r2SCAN + harmonic transition-state theory run on silicon dangling bond with three oxygen back bonds near the interface between SiO2 and Si(001) (model 2), 2.6 Å into the amorphous SiO2 from interface 1, total charge 0, reaction: Si• + H2 → Si-H + H (remark: one path at one site in one model; the reactants have a lower arrangement; only H's modes are counted; no tunnelling; the same calculation in HSE06 missed its lab check) finished: k_H/k_D for the forward reaction at 125 °C = 4.5, k_H/k_D for the forward reaction at 400 °C = 2.8